Task: estimate the rVV10 result for PN₂Br₅ [P1].
Answer: Hill shear modulus 3.19 GPa, Hill-averaged Young's modulus 8.14 GPa and Poisson's ratio (Hill) 0.276

Task: estimate the MACE-MPA-0 (machine-learned potential) result for ordered SrIrZn₀.₅Cd₁.₅ [Pm].
Answer: polycrystalline shear wave velocity 1.607 km s⁻¹ and Debye temperature from elastic constants 182.7 K

Task: estimate the PBEsol+D3 result for Ba2AlInO5 [Fmm2].
Answer: calculated energy band gap 1.51 eV

Task: estimate the HISS+SOC result for WPt2Cu [Pmmm].
Answer: DOS within ~0.2 eV of EF 0.451 states/eV per atom and ⟨vF⟩ 6.157 10⁵ m/s

Q: What does r²SCAN give for ordered ZnSe₀.₂Te₀.₈ [I4̄m2]?
A: The electron band mass is 0.12 mₑ.

Task: estimate the mTASK result for LuScV₂O₈ [I4̄] (remark: doubtful).
Answer: electron band mass 3.11 mₑ

Q: What does MACE-MPA-0 (machine-learned potential) give for ordered IrPTe₀.₇₅S₀.₂₅ [R3]?
A: The lowest zone-center optical phonon frequency (negative if imaginary) is 99.69 cm^-1.

Q: What does HSE give for CaMo2O4 [I41/amd] (+2.4% uniaxial strain along [100])?
A: The calculated minimum direct band gap is 2.088 eV, the largest local spin magnetic moment μ_spin is 1.796 μB, the strain energy is 5.573 meV per atom and the σ (uniaxial, tension positive) is 6.149 GPa.

Q: What does GGA-PBEsol give for YCuSi [P6̄2m] (remark: doubtful)?
A: The room-temperature resistivity is 46.7 μΩ-cm.

Task: estimate the GGA-PBEsol result for NaLiPd₃O₄ [Imm2].
Answer: orientationally averaged effective hole mass (harmonic average) 0.642 mₑ, Hill shear modulus 29.24 GPa, Hill-averaged Young's modulus 78.96 GPa, Γ-point frequency of the computational cell's topmost phonon branch 585.6 cm^-1, Poisson's ratio (Hill) 0.350 and polycrystalline longitudinal sound velocity 4.425 km s⁻¹

Task: estimate the r²SCAN result for CoNi₄ [Immm].
Answer: magnetic moment 0.95 μB/atom

Q: What does r²SCAN give for WPtNi₂ [I4̄m2]?
A: The V/N is 12.9 Å³/atom.

Q: What does GGA-PBEsol give for AlSn3Cu2 [Fmm2] (-3.6% uniaxial strain along [010]) (remark: without LO-TO splitting)?
A: The highest-frequency Γ mode without LO–TO splitting is 208 cm^-1.

Task: estimate the r²SCAN result for HfZnCuAl [F4̄3m].
Answer: V/N 15.3 Å³/atom

Task: estimate the HSE result for RbLiMgS₂ [I4̄m2] (on the lattice of CsLiMgS2).
Answer: calculated minimum direct band gap 4.152 eV

Task: estimate the HSE12 result for YRhNi₂ [C2/m] (remark: doubtful: it relaxed to a cell whose proportions differ from the given one's by over 8%).
Answer: calculated energy band gap 0.00 eV

Q: What does rSCAN give for Ni₂AuAg [Fm3̄m] (on the lattice of Ni2AuSn)?
A: The magnetic moment is 0.19 μB/atom.

Task: estimate the GGA-PBEsol result for ordered Na₀.₅Li₀.₅CaSb₀.₂₅As₀.₂₅P₀.₅ [Pm].
Answer: polycrystalline longitudinal sound velocity 4.893 km s⁻¹, polycrystalline shear wave velocity 2.692 km s⁻¹ and Debye temperature from elastic constants 302.5 K

Task: estimate the GGA-PBEsol result for FeSb2 [I4/mcm] (on the lattice of FeBi2).
Answer: lowest zone-center optical phonon frequency (negative if imaginary) 32.26 cm^-1

Task: estimate the rVV10 result for WTe₃Se₈ [R3̄m] (at 1 GPa).
Answer: calculated energy band gap 0.00 eV

Task: estimate the r²SCAN result for YGeS [P4/nmm].
Answer: single-crystal elastic constant C33 155.8 GPa, single-crystal elastic constant C44 38.59 GPa, Poisson's ratio (Hill) 0.233, polycrystalline longitudinal sound velocity 5.619 km s⁻¹, polycrystalline shear wave velocity 3.315 km s⁻¹ and Debye temperature from elastic constants 396.8 K

Task: estimate the PBEsol+D3 result for AgCu₂PS₄ [Pmn2₁] (-1.6% biaxial strain in the (001) plane).
Answer: V/N 17.2 Å³/atom

Q: What does r²SCAN give for Si₅C [P3m1]?
A: The E_form is 0.27 eV per atom.

Task: estimate the r²SCAN result for CaAgO₂ [C2/m].
Answer: E_form -1.74 eV per atom